{"compound": "a-SiO2 functionalized with OH at 4.1 groups/nm²", "system": "C atom (in a molecule with no bond to the surface; bonded to 3 H and Si; one of 6 alike) of intact adsorbed SiMe3(NHSiMe3), coverage = 0.69/nm2", "method": "HSE06 ΔSCF on r2SCAN+rVV10 geometries", "remark": "its lab check passed, but had no case like this; one small patch, and a learned potential made the glass; the surface is metastable, as it has a lower form", "core-level C 1s binding energy (from the vacuum level of the adsorbate-free surface, calibrated to one measured line) [eV]": 289.38}